SiCl$_{2}$ on the (110) surface of molybdenum by r2SCAN+rVV10//rev-vdW-DF2 (remark: the same calculation in rev-vdW-DF2 missed its lab check on binding energies) => harmonic free energy of adsorption at 10 Pa (200 °C) -2.18 eV, harmonic free energy of adsorption at 10 Pa (300 °C) -1.93 eV, harmonic free energy of adsorption at 10 Pa (400 °C) -1.67 eV